{"compound": "Ga3≡N• dangling bond near the Al2O3/GaN(0001) interface", "system": "1.3 Å into the GaN from its (000-1) nitrogen-face interface with Al2O3 (interface 2)", "method": "hybrid DFT (HSE06)", "remark": "one site in one model; this method failed its lab check on Si and SiC", "trap energy E_T − E_v in GaN band-edge reference, vertical transition 0 → -1 [eV]": 2.17, "lattice relaxation energy following the vertical 0 → -1 transition [eV]": 0.82, "trap energy E_T − E_v in GaN band-edge reference, vertical transition -1 → 0 [eV]": 0.58, "lattice relaxation energy following the vertical -1 → 0 transition [eV]": 0.77, "1D configuration coordinate offset ΔQ, charge states 0/-1 [amu^½ Å]": 2.0}
{"compound": "an N vacancy near the interface of SiO2 on the polar faces of GaN", "system": "3.9 Å into the GaN from interface 1, the Ga face, (0001), of GaN against SiO2, at a site bonded to 4 Ga", "method": "hybrid DFT (HSE06)", "remark": "one site in one model; this method missed its lab check", "trap energy E_T − E_v in GaN band-edge reference, vertical transition +1 → 0 [eV]": 3.53, "lattice relaxation energy following the vertical +1 → 0 transition [eV]": 0.64, "trap energy E_T − E_v in GaN band-edge reference, vertical transition 0 → +1 [eV]": 2.12, "lattice relaxation energy following the vertical 0 → +1 transition [eV]": 0.77, "1D configuration coordinate offset ΔQ, charge states +1/0 [amu^½ Å]": 3.2}